Calculated properties

Cd5SnS2Se4 (P3m1) | r²SCAN+D3(BJ) | electron effective mass m* 0.20 m₀
monoclinic Ga₅P₂As₂Sb (No. 8), (001)-plane biaxial strain: -1% | GGA-PBEsol | electron effective mass m* 0.05 m₀
tetragonal TaHf₂YO₈ (No. 82) | SCAN | electron effective mass m* 1.88 m₀
trigonal Al₃ScO₆ (No. 164), pressurized to 12 GPa | DFT-LDA | electron effective mass m* 1.82 m₀
orthorhombic titanium orthosilicate (No. 20) | PW91 (remark: doubtful) | electron effective mass m* 6.80 m₀
trigonal barium hafnium sulfide (No. 156) | GGA-PBE | electron effective mass m* 0.91 m₀
orthorhombic Li₃PSeS₃ (No. 39) | GGA-PBE (remark: doubtful) | electron effective mass m* 1.29 m₀
tetragonal YMgKN₂ (No. 115), pressurized to 1 GPa | GGA-PBEsol | electron effective mass m* 0.33 m₀
tetragonal Hf₂InCsO₆ (No. 123), pressurized to 9 GPa | GGA-PBEsol | electron effective mass m* 0.27 m₀
Sn₃Ge₅S₄Se₄, ultrathin sheet, +2% in-plane biaxial strain | GGA-PBEsol | electron effective mass m* 0.20 m₀
monoclinic Ti₃GeO₈ (No. 8), (100)-plane biaxial strain: -1.5% | revPBE (remark: doubtful) | electron effective mass m* 0.90 m₀
GeSi5N8 (I-4) | GFN1-xTB (tight binding) | electron effective mass m* 0.93 m₀
monoclinic Zn₅Cd₃S₅Se₃ (No. 8), under uniaxial strain of +1.6% in the [010] direction | GGA-PBE | electron effective mass m* 0.12 m₀
monoclinic silver antimony sulfide (No. 15) | GGA-PBE | electron effective mass m* 0.60 m₀
orthorhombic ZnHg₂Cd₂Te₅ (No. 44) | SCAN (remark: doubtful: the gap is so narrow that the bands may be inverted) | electron effective mass m* 0.02 m₀
rhombohedral SnGeSTe (No. 160) | SCAN | electron effective mass m* 0.23 m₀
monoclinic MoHfO₅ (No. 8), Cm-ordered, unlike-pair fraction 71% | WC (remark: doubtful) | electron effective mass m* 2.20 m₀
orthorhombic PZT 50/50 (No. 25), (001)-plane biaxial strain: -0.75% | GGA-PBEsol (remark: doubtful) | electron effective mass m* 1.02 m₀
rhombohedral HgPbS₂ (No. 160) | DFT-LDA | electron effective mass m* 0.19 m₀
orthorhombic Zn₃O₂S (No. 44), pressurized to 6 GPa | DFT-LDA | electron effective mass m* 0.16 m₀
LiSbO3 (R-3) | GGA-PBEsol | electron effective mass m* 0.43 m₀
orthorhombic PAsO₄ (No. 62), (001) in-plane biaxial strain of -2.4%, no out-of-plane cell relaxation | PBE+D3(BJ) | electron effective mass m* 1.10 m₀
rhombohedral Mn₃TiO₆ (No. 146) | GGA-PBEsol (remark: doubtful) | electron effective mass m* 2.05 m₀
CuBiS2 (Pnma), +2.4% biaxial strain in the (001) plane | GGA-PBE | electron effective mass m* 0.37 m₀